{"formula": "Si2N2O on (001)-oriented Si", "case": "Si dangling bond (backed by three Si, a centre of the Pb family) near the interface, 0.8 Å into the Si from interface 1, total charge 0, reaction: Si-H → bare Si + H in a nearby bond", "xc": "RPBE", "remark": "one path at one site in one model; more than one step, with one saddle converged; the same calculation in HSE06 missed its lab check", "forward barrier [eV]": 2.44, "reverse barrier [eV]": 0.75}
{"formula": "dangling bond of O3≡Si• type near the Si(111)/SiO2 interface", "case": "4.8 Å into the amorphous SiO2 from interface 2, total charge 0, reaction: Si• + H2 → Si-H + H", "xc": "r2SCAN+rVV10", "remark": "one path at one site in one model; the same calculation in HSE06 missed its lab check", "forward barrier [eV]": 0.35, "reverse barrier [eV]": 0.16, "reaction energy (final less initial state) [eV]": 0.19}
{"formula": "near-interfacial V_O center in the Al2O3 (amorphous)/β-Ga2O3(-201) stack", "case": "1.1 Å into the amorphous Al2O3 from interface 1, total charge 0, reaction: the O vacancy + H2 → 2 H on its cations", "xc": "RPBE", "remark": "one path at one site in one model; not checked against measurements", "forward barrier [eV]": 0.47, "reverse barrier [eV]": 2.33, "reaction energy (final less initial state) [eV]": -1.87}
{"formula": "an O vacancy near the interface of amorphous Al2O3 on amorphous In3GaZn2O8", "case": "6.6 Å into the amorphous In3GaZn2O8 from interface 2, total charge +1, reaction: H in the O vacancy → the vacancy + H on a nearby anion", "xc": "DFT-r2SCAN", "remark": "one path at one site in one model; an end point may not be fully relaxed; not checked against measurements", "forward barrier [eV]": 0.69}
{"formula": "a regular O atom near the interface of amorphous Al2O3 on amorphous InGa3Zn2O8", "case": "2.8 Å into the amorphous InGa3Zn2O8 from interface 2, total charge +1, reaction: O-H → H on another O, sought towards the channel's middle", "xc": "DFT-r2SCAN", "remark": "one path at one site in one model; not checked against measurements", "forward barrier [eV]": 0.37}
{"formula": "•Ge≡Ge3 defect near the SiO2/Ge(001) interface", "case": "0.7 Å into the Ge from interface 1, total charge 0, reaction: Ge• + H2 → Ge-H + H", "xc": "RPBE", "remark": "one path at one site in one model; not checked against measurements", "forward barrier [eV]": 1.84, "reverse barrier [eV]": 0.12, "reaction energy (final less initial state) [eV]": 1.72}
{"formula": "vacant O site near the boundary between non-crystalline Al2O3 and non-crystalline InGaZnO4", "case": "0.7 Å into the amorphous InGaZnO4 from interface 2, total charge +1, reaction: H in the O vacancy → the vacancy + H on a nearby anion", "xc": "DFT-r2SCAN", "remark": "one path at one site in one model; may include a change elsewhere in the stack; not checked against measurements", "forward barrier [eV]": 1.86, "reverse barrier [eV]": 0.81, "reaction energy (final less initial state) [eV]": 1.05}
{"formula": "Ga3≡N• dangling bond near the SiO2/polar GaN interfaces", "case": "0.8 Å into the GaN from interface 2, the N face, (000-1), of GaN against SiO2, total charge 0, reaction: N• + H2 → N-H + H", "xc": "HISS", "remark": "one path at one site in one model; the reactants have a lower arrangement; not checked against measurements", "forward barrier [eV]": 0.13, "reaction energy (final less initial state) [eV]": -0.72}
{"formula": "carbon dangling bond with three silicon back bonds near the interface between SiO2 and the polar surfaces of 4H-SiC", "case": "0.8 Å into the 4H-SiC from interface 2, the C face, (000-1), of 4H-SiC against SiO2, total charge 0, reaction: C-H → bare C + H in a nearby bond", "xc": "RPBE", "remark": "one path at one site in one model; the same calculation in HSE06 missed its lab check", "forward barrier [eV]": 3.42, "reverse barrier [eV]": 0.06, "reaction energy (final less initial state) [eV]": 3.36}
{"formula": "an O vacancy near the interface of amorphous ZrO2 on amorphous SiO2", "case": "2.0 Å into the amorphous ZrO2 from interface 1, total charge +1, reaction: H in the O vacancy → the vacancy + H on a nearby anion", "xc": "DFT-r2SCAN", "remark": "one path at one site in one model; not checked against measurements", "forward barrier [eV]": 2.76}
{"formula": "vacant O site near the boundary between non-crystalline Al2O3 and non-crystalline InGaZn4O7", "case": "6.4 Å into the amorphous InGaZn4O7 from interface 1, total charge +2, reaction: H in the O vacancy + H on a nearby anion → the vacancy + H2", "xc": "DFT-HSE06", "remark": "one path at one site in one model; not checked against measurements", "forward barrier [eV]": 1.22}
{"formula": "ordinary Zn–O bond in the vicinity of the interface of amorphous HfO2 on amorphous InGaZn4O7", "case": "1.9 Å into the amorphous InGaZn4O7 from interface 2, total charge 0, reaction: among the atoms of Zn-O + HF, a step that breaks Zn-O, Zn-F, O-Hf, Hf-O and O-H and forms Zn-F, O-Hf, O-H and Hf-O", "xc": "DFT-HSE06", "remark": "one path at one site in one model; a more direct path may be much lower; may include a change elsewhere in the stack; not checked against measurements", "forward barrier [eV]": 1.24, "reverse barrier [eV]": 0.86}